DFT results

EuOs₂As₂ (I4/mmm) by r²SCAN -> heat of formation -0.43 eV/atom
Th₂BrCl₇ (P1) by r²SCAN+rVV10 -> net magnetic moment μ 0.00 μ_B/atom
SrYbHf₂O₆ (R3) by HSE -> calculated direct gap E_g^dir 2.19 eV
LiHf₂ReO₈ (P2/c) by r²SCANh -> V/N 11.7 Å³/atom
AcCdInO₄ (Pca2₁) by r²SCAN -> net magnetic moment μ 0.00 μ_B/atom
K₂SiSe₃ (C2/m) by HSE -> calculated energy gap 2.80 eV
rutile platinic oxide, no spin by r²SCAN -> heat of formation -0.59 eV/atom; vs expt.: PtO2 (phase not stated): formation enthalpy = -134 kJ/mol (298 K)
Cs6CoSe2Br5 (I-4m2) by r²SCAN -> largest site-resolved magnetic moment 2.28 μB, volume magnetization μ_0M 0.00 T, magnitude of the spin polarisation P at the Fermi energy 0.0 %, E(lowest non-FM order) − E(FM) -187.6 meV per magnetic atom